{"compound": "bare W(110) surface versus an amorphous Si3N4 surface with 4.3 NH2 per nm² and 4.3 NH per nm²", "system": "initial uptake of Mo(CO)6 after the inhibitor CF3COOH (100 Pa; a full layer wherever it stays), under 10 Pa of precursor", "method": "transition-state theory on optB88-vdW//r²SCAN+rVV10 (no better than guessing on published processes)", "remark": "r2SCAN+rVV10 missed its lab check on sticking probabilities; first steps on ideal surfaces, not a film's selectivity; one patch of a glass that a learned potential made; the limits are for a further step that takes 1 s or no time; the slab has a lower form; this approach missed its lab check on selectivity; uptake on Si3N4 may be too high; uptake on W(110) is rough", "lower limit of log10 of the uptake rate on W(110) over that on Si3N4 (150 °C)": -0.7, "lower limit of log10 of the uptake rate on W(110) over that on Si3N4 (250 °C)": -0.1, "lower limit of log10 of the uptake rate on W(110) over that on Si3N4 (350 °C)": 0.1, "upper limit of log10 of the uptake rate on W(110) over that on Si3N4 (150 °C)": 6.6, "upper limit of log10 of the uptake rate on W(110) over that on Si3N4 (250 °C)": 4.9, "upper limit of log10 of the uptake rate on W(110) over that on Si3N4 (350 °C)": 3.8}